Crystal; Case; Method; Remark; Result
P substituting for Mo at the coincidence interface of tetragonal MoSi2(110) with β-Si3N4(0001); one solute atom per 0.53 nm², matched at 3:1 surface cells, rotated by 29.9°, Si3N4 strained by 3.1% and 2.8%; RPBE; "the same calculation in r2SCAN missed its lab check; an idealized interface, with no sites tried inside the Si3N4; the fracture surfaces are metastable"; change in ideal work of separation per segregant atom, Rice-Wang thermodynamic model, segregant on the MoSi2 fracture surface (negative if embrittling) -0.01 eV
W_Si substitution at the CSL Σ5 (310)[001] symmetric tilt boundary in CaF2-structured CoSi2; one solute per 0.89 nm² of boundary area; DFT (r2SCAN); "not checked against measurements; the fracture surfaces are metastable; the host has moments that may be an artifact"; "Rice-Wang change in cleavage work per impurity atom (negative when embrittling), impurity left in place on cleavage 0.88 eV; ΔW_sep (solute at its as-cleaved surface site) 0.16 J m-2; surface binding energy of the solute with respect to a substitutional site in bulk CoSi2, solute left in place on cleavage, negative for binding 0.23 eV"
Re solute atom at the Σ3 (111) symmetric tilt grain boundary about [1-10] in fcc Cu; one solute per 0.66 nm² of boundary area; DFT (PBEsol); only its sign in r2SCAN was checked against measurements; change in Griffith work of interfacial separation per solute atom (Rice-Wang, negative if embrittling), solute at the energetically preferred site on either fracture surface 0.10 eV
Nb at the Ir/TiN coincidence phase boundary with (111) planes facing each other and Ti-terminated TiN; area per solute 1.02 nm², supercell with 16:13 surface cells, rotation angle 13.9°, in-plane strains in TiN of 0.8% and 0.8%; DFT (r2SCAN); "this method missed its lab check; an idealized interface, with no sites tried inside the TiN; the conductor would break within itself first"; "change in ideal work of separation per segregant atom, Rice-Wang thermodynamic model, segregant on the TiN fracture surface (negative if embrittling) 3.40 eV; areal change in work of separation caused by the solute (negative if embrittling), solute on the TiN fracture surface 0.53 J m-2"
Mn substituting for Ir at the coincidence interface of IrAl(110) with Ta-terminated WC-type TaN(0001); area per solute 1.14 nm², supercell with 9:16 surface cells, rotation angle 5.9°, in-plane strains in TaN of -0.4% and -4.2%; RPBE; "the same calculation in r2SCAN missed its lab check; an idealized interface, with no sites tried inside the TaN; the conductor would break within itself first"; change in ideal work of separation per segregant atom, Rice-Wang thermodynamic model, segregant on the IrAl fracture surface (negative if embrittling) -0.39 eV
interfacial Y in the Mo(110)/Al2O3(0001) coincidence interface (alpha polymorph of Al2O3, Al-terminated); area per solute 0.77 nm², supercell with 11:4 surface cells, rotation angle 7.1°, in-plane strains in Al2O3 of 2.4% and -3.9%; DFT (PBEsol); "the same calculation in r2SCAN missed its lab check; an idealized interface, with no sites tried inside the Al2O3; the cell's two interfaces act on each other across the thin layer"; Rice-Wang change in work of separation per solute atom, solute on the Mo fracture surface (negative if embrittling) -0.22 eV
Si impurity at the Σ5 (210)[001] symmetric tilt grain boundary in face-centered cubic Ir; one solute per 0.83 nm² of boundary area; RPBE; "only its sign in r2SCAN was checked against measurements; the fracture surfaces are metastable"; change in Griffith work of interfacial separation per solute atom (Rice-Wang, negative if embrittling), solute at the energetically preferred site on either fracture surface -0.56 eV
Co at the coincidence boundary between Rh (111) and TiN (001); area per solute 1.00 nm², supercell with 16:11 surface cells, rotation angle 4.3°, in-plane strains in TiN of 2.4% and -0.8%; RPBE; "the same calculation in r2SCAN missed its lab check; an idealized interface, with no sites tried inside the TiN"; change in ideal work of separation per segregant atom, Rice-Wang thermodynamic model, segregant on the TiN fracture surface (negative if embrittling) 2.54 eV
Ti replacing Co at the coincident-site interface formed by Si-terminated CoSi2(111) and Ru(0001); solute coverage 1 atom per 0.86 nm², 7:13 coincidence cell, 5.2° rotation, Ru strained 2% and 2%; RPBE; "the same calculation in r2SCAN missed its lab check; an idealized interface, with no sites tried inside the Ru; the conductor would break within itself first"; Rice-Wang change in work of separation per solute atom, solute on the Ru fracture surface (negative if embrittling) 0.88 eV
Ir(111)/double-layer graphene coincidence interface containing Cu; solute density one per 0.83 nm², 13:16 coincidence cell, 13.9° rotation, graphene strained by -0.5% and -0.5%; rev-vdW-DF2; "the same calculation in r2SCAN missed its lab check; an idealized interface, with no sites tried inside the graphene"; Rice–Wang ΔW_sep per solute atom (solute on the graphene fracture surface, < 0 if embrittling) 3.03 eV
W occupying Mo sites at the (211) twin boundary of C11b MoSi2; one solute per 0.85 nm² of boundary area; RPBE; not checked against measurements; change in Griffith work of interfacial separation per solute atom (Rice-Wang, negative if embrittling), solute at the energetically preferred site on either fracture surface 0.00 eV
Bi at the Σ13 (510)[001] symmetric tilt grain boundary in bcc Mo; one solute atom per 0.76 nm²; DFT (r2SCAN); only its sign was checked against measurements; "Rice-Wang change in cleavage work per impurity atom (negative when embrittling), impurity left in place on cleavage -2.63 eV; ΔW_sep (solute at its as-cleaved surface site) -0.55 J m-2"
Al at the coherent interface of Rh(111) with Ru(0001); one solute atom per 0.75 nm², matched at 1:1 surface cells, rotated by 0°, Ru strained by -0.6% and -0.6%; RPBE; "the same calculation in r2SCAN missed its lab check; an idealized interface, with no sites tried inside the Ru; the conductor would break within itself first"; Rice-Wang change in work of separation per solute atom, solute on the Ru fracture surface (negative if embrittling) 1.30 eV
N at the Σ3 (112)[1-10] symmetric tilt grain boundary in bcc Ta; one solute atom per 0.80 nm²; DFT (r2SCAN); "only its sign was checked against measurements; the host has moments that may be an artifact"; "change in Griffith work of interfacial separation per solute atom (Rice-Wang, negative if embrittling), solute at the energetically preferred site on either fracture surface 0.07 eV; change in ideal work of separation per area, solute in its most stable free-surface site on either side 0.01 J m-2"
Zn segregated at the Σ9 (114)[1-10] symmetric tilt grain boundary in bcc W; one solute per 0.85 nm² of boundary area; DFT (PBEsol); only its sign in r2SCAN was checked against measurements; Rice-Wang change in cleavage work per impurity atom (negative when embrittling), impurity left in place on cleavage -1.41 eV
interstitial F at the coherent interface of C54 TiSi2(001) with O-terminated α-quartz SiO2(0001); one solute atom in 0.59 nm², cells matched 1:1 at the surfaces, in-plane twist 0.1°, SiO2 strains -2.9% and -3.4%, abc setting ordered shortest to longest; RPBE; "the same calculation in r2SCAN missed its lab check; an idealized interface, with no sites tried inside the SiO2; the fracture surfaces are metastable; the host has moments that may be an artifact; the conductor would break within itself first; the bare oxygen-rich face may have a lower form"; change in ideal work of separation per segregant atom, Rice-Wang thermodynamic model, segregant on the TiSi2 fracture surface (negative if embrittling) -1.88 eV
Mn-for-Ni substitution at the CSL interface of NiAl(110) and 3C-SiC(111) (Si-terminated); area per solute 1.16 nm², supercell with 10:14 surface cells, rotation angle 10.9°, in-plane strains in SiC of 1.4% and -0.6%; DFT (PBEsol); "the same calculation in r2SCAN missed its lab check; an idealized interface, with no sites tried inside the SiC; includes a transfer of charge that parted faces wouldn't have"; change in ideal work of separation per segregant atom, Rice-Wang thermodynamic model, segregant on the SiC fracture surface (negative if embrittling) 1.03 eV
interstitial B at the coincidence interface of tetragonal MoSi2(110) with TiN(001); area per solute 1.06 nm², supercell with 6:12 surface cells, rotation angle 1.7°, in-plane strains in TiN of 2.7% and -3.8%; DFT (r2SCAN); "this method missed its lab check; an idealized interface, with no sites tried inside the TiN"; "change in ideal work of separation per segregant atom, Rice-Wang thermodynamic model, segregant on the MoSi2 fracture surface (negative if embrittling) 1.04 eV; areal change in work of separation caused by the solute (negative if embrittling), solute on the MoSi2 fracture surface 0.16 J m-2"
Mo(110)/double-layer graphene coincidence interface containing Mn; solute density one per 1.12 nm², 16:22 coincidence cell, 6.2° rotation, graphene strained by -0.1% and -2.6%; r²SCAN+rVV10; "the same calculation in r2SCAN missed its lab check; an idealized interface, with no sites tried inside the graphene"; "Rice-Wang change in work of separation per solute atom, solute on the Mo fracture surface (negative if embrittling) -0.06 eV; ΔW_sep (solute on the Mo fracture surface) -0.01 J m-2"
hcp Ru Σ7 (0001) twist grain boundary containing Sn; one solute per 1.33 nm² of boundary area; RPBE; only its sign in r2SCAN was checked against measurements; change in Griffith work of interfacial separation per solute atom (Rice-Wang, negative if embrittling), solute at the energetically preferred site on either fracture surface -1.67 eV
interstitial C at the Σ5 (310)[001] symmetric tilt grain boundary in L12 Al3Sc; one solute atom per 1.06 nm²; RPBE; not checked against measurements; Rice-Wang change in cleavage work per impurity atom (negative when embrittling), impurity left in place on cleavage -0.07 eV
Zn substituting for Si at the (011) twin boundary in C54 TiSi2; one solute atom per 1.13 nm², with a the shortest axis and c the longest; RPBE; "not checked against measurements; the fracture surfaces are metastable"; change in Griffith work of interfacial separation per solute atom (Rice-Wang, negative if embrittling), solute at the energetically preferred site on either fracture surface -1.02 eV
Mo substituting for Si at the (011) twin boundary in MnP-type NiSi; one solute atom per 0.66 nm²; RPBE; not checked against measurements; change in Griffith work of interfacial separation per solute atom (Rice-Wang, negative if embrittling), solute at the energetically preferred site on either fracture surface -0.48 eV
interstitial N atom at the commensurate interface between the Si-terminated (111) surfaces of CoSi2 and 3C-SiC; area per solute 1.10 nm², supercell with 9:13 surface cells, rotation angle 13.9°, in-plane strains in SiC of 1.5% and 1.5%; RPBE; "the same calculation in r2SCAN missed its lab check; an idealized interface, with no sites tried inside the SiC"; change in ideal work of separation per segregant atom, Rice-Wang thermodynamic model, segregant on the CoSi2 fracture surface (negative if embrittling) 0.41 eV